Simulation summary

Compound; Symmetry; System; Theory; Remark; Result
orthorhombic Cu1 Mg4 Y1; Cmmm; -; r2SCAN; -; "unscreened plasma frequency ωp from the r²SCAN functional 3.56 eV; electrical resistivity of a square nanowire 8 nm wide at 300 K (r2SCAN) 24.0 micro-ohm cm; phonon-limited resistivity at 77 K from the Ziman formula (r2SCAN) 4.30 micro-ohm cm; Drude momentum relaxation time at T = 300 K calculated with r²SCAN 14.6 fs; temperature coefficient of the phonon-limited resistivity at 300 K in r2SCAN 0.361 % per K; resistivity anisotropy ρ_max/ρ_min 3.06"
tetragonal Al2 Ge1 N4 Zn1; I-4; -; r2SCAN; -; "shear modulus μ 118 GPa; Young's modulus E 297 GPa"
BaThTe3; Pnma; temperature: 300; Boltzmann equation in r2SCAN; -; "directionally averaged lattice thermal conductivity κL at 300 K from the r2SCAN phonon BTE 0.77 W/mK; lattice contribution to the thermal conductivity along the least conducting axis at 300 K, calculated by solving the BTE with the r²SCAN functional 0.44 W/mK; κL,max/κL,min at 300 K (r2SCAN, BTE) 3.12; average phonon linewidth-to-frequency ratio at 300 K from the Boltzmann transport equation with r2SCAN 2.30 %; relative coherence contribution to the lattice thermal conductivity at 300 K (BTE, r2SCAN) 13.00 %"
cubic indium(I) chloride; Fm-3m; (111) face; r2SCAN+rVV10; perhaps lowered by a distortion; surface formation energy 0.1 J m-2
cubic Al1 Sn1 Ta6; Pm-3; -; PBEsol; -; E_form -0.1 eV atom⁻¹
tetragonal Cu5 O8 Zn1; I-4m2; -; Boltzmann equation in the hybrid HSE06; without scattering by spins; "anisotropy factor κ_lat(max)/κ_lat(min) at T = 300 K from the BTE with the HSE06 hybrid functional 1.31; phonon thermal conductivity κph in the direction where it is lowest, from the Boltzmann equation with HSE06 at 300 K 9.01 W/mK; average lattice thermal conductivity at 300 K from the Boltzmann transport equation (HSE06) 10.87 W/mK"
hexagonal Ba1 Ca2 N1 P1; P6_3/mmc; (10-11) face; r2SCAN; may be polar; surface formation energy 0.8 J m-2
rhombohedral Cu1 O2 Sm1; R-3m; -; r2SCAN+U; -; bulk modulus K 121 GPa
epsilon-dititanium nitride; P4_2/mnm; (210) face; r2SCAN; -; E_vac − EF 3.9 eV
triclinic Cd3 Ge1 Li2 S2 Se1 Te3; P1; -; r2SCAN+rVV10; -; E_form -0.7 eV atom⁻¹
rhombohedral Hf3 Pt4 S14; R-3; -; r2SCAN+rVV10; -; E_form -1.0 eV atom⁻¹
IrPd2Ag; P4/mmm; -; r2SCAN; -; bulk modulus K 184 GPa